First-principles data

At the r²SCAN with semicore states level, an O atom (bonded to 1 In and 2 Ga at 1.92 to 2.17 Å) in a-InGaZnO$_4$ (cooling rate 270 K/ps) (defect-free, quenched sample 8) (remark: such values missed their lab check; a learned potential made the glass) shows a quadrupole coupling C_Q of ¹⁷O of 3.01 MHz.